Simulation summary

ordered Sc2In0.5Al0.5 (P-6m2) / PBEsol / density of states within about 0.2 eV of the Fermi level: 1.363 states/eV per atom
Pb2Mn2S3Te (Pm) / optPBE-vdW / volume: 27.5 Å³/atom
K2HfI6 (R-3) / TASK (remark: doubtful) / mean electron effective mass: 1.61 m_e
C2BrNO (P-1) / SevenNet-l3i5+D3(BJ) (machine-learned potential) (remark: without LO-TO splitting) / highest zone-center phonon frequency: 2279 cm-1